Calculations on ordered In0.5Ga0.5P0.75As0.25 (space group R3m, no. 160) (+3% uniaxial strain along [0001], other dimensions held) with LDA yield an energy relative to the unstrained cell of 9.212 meV/atom and a uniaxial stress, positive in tension of 4.134 GPa.

Calculations on Sc3GaAl2N6 (space group Amm2, no. 38) (-1.2% biaxial strain in the (100) plane) with PET-OMat-S+D3(BJ) (machine-learned potential) yield an energy relative to the unstrained cell of 4.097 meV/atom and a mean in-plane stress, positive in tension of -4.802 GPa.

Calculations on Ba2ScNbO6 (space group Pmm2, no. 25) (+1.2% biaxial strain in the (010) plane) with CHGNet 0.3.0 (machine-learned potential) yield an energy relative to the unstrained cell of 2.543 meV/atom and a mean in-plane stress, positive in tension of 2.163 GPa.

Calculations on HfNb3N4 (space group Pmm2, no. 25) (-1.5% biaxial strain in the (010) plane) with PET-MAD-S 1.6 (machine-learned potential) yield an energy relative to the unstrained cell of 9.212 meV/atom and a mean in-plane stress, positive in tension of -9.497 GPa.